Cu2Al3 (P-3m1), randomly placed Al vacancies, 6.0 defects per 100 lattice sites, i.e. 10% of the Al sublattice | PBEsol | minimum interatomic distance r_min for Cu-Cu pairs: 2.47 Å | minimum Cu–Al nearest-neighbor distance: 2.33 Å | minimum interatomic distance r_min for Al-Al pairs: 2.67 Å